DFT results

Zn2SSe (I-42d) | r2SCAN+D3(BJ) | theoretical band gap 2.31 eV
Hf3Se4Te2 (C2/m), -4.5% biaxial strain in the (100) plane, other dimensions held | HSE06+D3(BJ) | N(E) within ~0.2 eV of EF 0.115 states/eV per atom | strain energy per atom 40.04 meV/atom | mean biaxial stress (tension positive) -6.131 GPa
CaSn2Bi (P4/mmm) | PBEsol | N(E) within ~0.2 eV of EF 0.533 states/eV per atom
B19 TiPd | HISS (remark: without LO-TO splitting) | highest phonon wavenumber at q = 0 (without LO–TO splitting) 256 cm^-1